Formula  System  Method  Remark  ²⁷Al principal hyperfine constant Aii (smallest in magnitude) [MHz]  Principal ²⁷Al hyperfine coupling of second-largest magnitude [MHz]  ²⁷Al principal hyperfine constant Aii (largest in magnitude) [MHz]
α-Al₂O₃  La_Al–Si_Al complex, charge 0, spin 1/2, about C1 symmetry, nucleus: Al with 6 O at 1.71 to 2.05 Å, 3.91 Å from the atom with the most spin  HSE  this charge is never the stable one; the isotropic part lacks core polarization  46.4  46.6  54.5
w-AlN  B_Al–Ca_Al complex, charge 0, spin 1/2, about Cs symmetry, nucleus: Al with 4 N at 1.82 to 1.91 Å, 1.91 Å from the atom with the most spin, mean of 2 alike  HSE  the isotropic part lacks core polarization  -23.5  -26.9  -27.7